DFT results

amorphous indium gallium zinc oxide with an atomic ratio of In:Ga:Zn = 1:2:1, O atom (bonded to 1 In, 1 Ga and 1 Zn; 3.81 Å from the defect) at an O vacancy holding one H (charge +1; as H on metal; the missing O was bonded to 1 In and 2 Ga; nearest metals Ga at 1.8 Å, In at 1.9 Å, Ga at 2.2 Å, Ga at 3.6 Å and Ga at 3.7 Å); DFT (r2SCAN) (remark: not checked against measurements; a learned potential made the glass; includes a lasting rearrangement of the glass; without the cell's charged background, about 0.2 eV higher per unit of positive charge; with the core hole its sign may differ); initial-state contribution to the O 1s binding energy shift from the average over O atoms in the defect-free film: -0.81 eV; initial-state O 1s core-level binding energy shift relative to the same atom in the defect-free structure: -0.17 eV
aqueous C2H6NO2⁺, singlet, protonated at amine N and carboxyl O; ligand, in any protonation state: glycinate; ωB97M-V/SMD//B3LYP-D4 with no outer waters; minimum donor-atom IAO partial charge: -0.58 e; highest IAO charge on any H atom: 0.439 e
amorphous indium gallium zinc oxide with an atomic ratio of In:Ga:Zn = 4:1:1, O atom (bonded to 4 In; to 3 In without the defect; 3.56 Å from the defect) at an O vacancy (charge +2; the missing O was bonded to 3 In and 1 Zn; nearest metals Zn at 2.1 Å, In at 2.4 Å, In at 2.7 Å, In at 2.8 Å and Ga at 3.2 Å); DFT (r2SCAN) (remark: not checked against measurements; a learned potential made the glass; includes a lasting rearrangement of the glass; without the cell's charged background, about 0.2 eV higher per unit of positive charge; with the core hole its sign may differ); initial-state contribution to the O 1s binding energy shift from the average over O atoms in the defect-free film: -0.43 eV; initial-state O 1s core-level binding energy shift relative to the same atom in the defect-free structure: -0.01 eV
Σ3 (22-1)/(001)[1-10] ATGB in CsCl-type IrAl; RPBE (remark: not checked against measurements); γGB: 0.891 J m⁻²
amorphous InGaZnO4 of low density (5.24 g/cm³), H atom (neighbours Zn at 1.76 Å (which has 4 O); nearest O at 2.49 and 2.56 Å) with the most spin in its sphere at interstitial H (charge 0; as H on metal; nearest metals Zn at 1.8 Å, In at 2.7 Å, In at 3.0 Å, Zn at 3.4 Å and Zn at 3.5 Å); LAK on r²SCAN geometries (remark: a learned potential made the glass; this form is never the stable one in HSE06); local s spin magnetization inside the PAW sphere: 0.281 electrons
wurtzite cadmium selenide (P63mc, No. 186), Ga replacing Cd (Ga_Cd); DD-RSH-CAM (remark: this method missed its lab check); maximum stable charge state: 1 e; lower end of the stable charge-state range: 0.00 e
a-GaZnO (Ga:Zn = 5:1), Ga atom (bonded to 4 O at 1.84 to 1.87 Å) (the higher in coupling of 2 such), pristine, quenched model 2; r²SCAN with semicore states (remark: such values missed their lab check; a learned potential made the glass); NQCC C_Q for Ga-71: 14.4 MHz
the aqueous cleavage of the Si-Si bond of SiH(SiH3)2-SiH3 (a cluster model of silicon) by HO2⁻ (keeping its O-O bond), 3 further explicit waters, etchant at 1 mol/L, associative path; DLPNO-CCSD(T)/CBS//B3LYP-D4 plus ωB97M-V/SMD solvation (remark: this method missed its lab check); reactant-complex free energy at 25 °C, referenced to the free reactants: 29.5 kJ mol⁻¹; Gibbs free energy of the first transition state (Si-O bond formation) relative to the separated reactants at 25 °C: 41.1 kJ mol⁻¹; ΔG(INT) vs. separated reactants (adduct, 25 °C): 31.8 kJ mol⁻¹; ΔG(TS2) vs. separated reactants (Si-Si breaks, H transfer, 25 °C): 91.1 kJ mol⁻¹; ΔG of the product complex vs. separated reactants (25 °C): -34.2 kJ mol⁻¹
antipolar orthorhombic Pbca HfO2 with cation fractions of 6.25% lutetium and 6.25% tantalum, 0 GPa, Hf28Lu2Ta2O64 quasirandom supercell, single configuration; HSE06 on r²SCAN+rVV10 geometries (remark: not checked against measurements); calculated E_gap (counting any defect levels): 5.41 eV
a-GaZnO (Ga:Zn = 2:1), O atom (bonded to 1 Ga and 3 Zn; 2.77 Å from the defect) at interstitial H (charge +1; as a hydroxyl; nearest metals Zn at 2.2 Å, Zn at 2.4 Å, Zn at 2.5 Å, Ga at 2.7 Å and Zn at 2.9 Å); LAK on r²SCAN geometries (remark: such values missed their lab check; a learned potential made the glass); ¹⁷O QCC (C_Q): -3.85 MHz
reaction Ru(dmpd)2* + O* → Ru(CH3C(CH)CHC(CH2)CH3)(dmpd)* + OH* on Ru(0001), dmpd: 2,4-dimethylpentadienyl; rev-vdW-DF2 (remark: this method puts whole depositions too far uphill); surface reaction energy ΔE, each adsorbate in its own cell: -2.64 eV
cyclo[CH2CH2CH2CHCH2CH2CHCH](ads) on Cu(111); optB88-vdW//rev-vdW-DF2 (remark: the same calculation in rev-vdW-DF2 missed its lab check); formation energy referenced to gas-phase CH4 and H2: 7.24 eV
SiClF3* on Ni/Si-terminated NiSi(111); detailed balance with unit sticking on r²SCAN+rVV10//rev-vdW-DF2 (remark: the same calculation in rev-vdW-DF2 missed its lab check on binding energies); desorption rate constant at 200 °C, log10(k/s⁻¹): 12.8; desorption rate constant at 300 °C, log10(k/s⁻¹): 13.2; desorption rate constant at 400 °C, log10(k/s⁻¹): 13.4
α-gallium oxide, Sc replacing Ga (Sc_Ga), at the chemical-potential limit giving the lowest formation energy, Δμ(Sc) = -4.7 eV, Δμ(Ga) = -0.17 eV (elemental references); r²SCAN with HSE06 band edges (remark: not checked against measurements); formation energy in the 0 charge state with the Fermi level at the valence band maximum: 0.53 eV; defect formation energy at mid-gap: 0.53 eV
SiCl2OC(CH3)(CHC(CH3)(O))(a) → SiClOC(CH3)(CHC(CH3)(O))(a) + Cl(a) on CoSi (100) with Co/Si termination; optB88-vdW//rev-vdW-DF2 (remark: the same calculation in rev-vdW-DF2 missed its lab check; the top lies below the separated reactants or products); ETS − EIS, with the adsorbed reactant as initial state: 0.36 eV
AlH(CH3)2 + SiF2 → AlH(SiF2CH3)(CH3) (insertion, gas phase); ωB97X-D3(BJ); d(Al-C) for the reacting bond of reactant 1: 1.95 Å; Mayer bond order of the reacting Al-C bond in the first reactant: 1.06; Hirshfeld partial charge on the Al atom of the first reactant: 0.55 e